Calculated properties

With DFT (r2SCAN), we obtain for CaMg2Cu2Si2 [R-3m] a reflectance (450 nm) of 55 %, a reflectance (550 nm) of 43 %, a reflectance (633 nm) of 42 % and a reflectance (650 nm) of 42 %. With DFT (r2SCAN), we obtain for cubic InZrAg2 [Fm-3m, no. 225] a reflectance (450 nm) of 41 %, a reflectance (550 nm) of 43 %, a reflectance (633 nm) of 45 % and a reflectance (650 nm) of 47 %.